With PBE0-D3(BJ)//ωB97X-D3(BJ), we obtain for the gas-phase reaction Mo(MeCp)(CO)(NO) + Si(CH3)(OSiH3)3 → Mo(Si(OSiH3)3)(MeCp)(CH3)(CO)(NO) (second reactant: a molecular model of a methyl; surface modeled: a low-k organosilicate) (remark: not checked against measurements; the path may end in a higher isomer of the product) a reaction enthalpy at 298 K of -73.3 kJ/mol.

With PBEsol ΔSCF on HSE06 geometries, we obtain for an O atom (bonded to 4 Hf at 2.08 to 2.25 Å; 2.6 Å from the defect's centre; 5.1 Å into the monoclinic HfO2 from the interface) at an O vacancy (charge -2; 5.9 Å into the monoclinic HfO2 from the interface) in a stack of m-HfO₂(001)/a-SiO₂ heterostructure (remark: atoms' shifts narrowly missed their lab check; one small model of the interface) a core-level O 1s binding-energy shift (relative to the mean line inside the monoclinic HfO2 without the defect) of -0.02 eV, an initial-state part of the O 1s shift (relative to the mean line inside the monoclinic HfO2 without the defect) of 0.10 eV and a final-state (screening) part of the O 1s shift (relative to the mean line inside the monoclinic HfO2 without the defect) of -0.12 eV.

Calculations on aqueous-phase Si–N bond breaking by HF in silicon nitride modeled by the Si(OH)₃-NH₂ cluster (extra explicit waters: 4, etchant: 1 M, mechanism: associative) with LC-ωPBE-D3(BJ)/SMD//B3LYP-D4 (remark: this method missed its lab check) yield a Gibbs energy of the reactant complex relative to the separated reactants (25 °C) of 0.4 kJ/mol, a Gibbs energy of the first transition state relative to the separated reactants (Si-F forms, 25 °C) of 14.3 kJ/mol, a Gibbs energy of the intermediate relative to the separated reactants (adduct, 25 °C) of -37.6 kJ/mol, a Gibbs energy of the second transition state relative to the separated reactants (Si-N breaks, 25 °C) of -14.8 kJ/mol and a Gibbs energy of the product complex relative to the separated reactants (25 °C) of -39.1 kJ/mol.

Calculations on MoBr₄* → MoBr₃* + Br* on Mo(110) already carrying 10.7 × 10¹⁴ O adatoms/cm² (surface cell area 1.12 nm²) with rev-vdW-DF2 (remark: the layer has a lower arrangement that the search missed; the layer rearranges into a higher form than its reference, and a lower one may exist) yield a Mo-Br distance in the transition state (breaking bond) of 2.77 Å, a magnitude of the transition state's imaginary frequency (rigid slab) of 26 cm-1, a net Bader charge on the adsorbate in the transition state of -0.40 e and a zero-point correction to the forward barrier of -0.01 eV.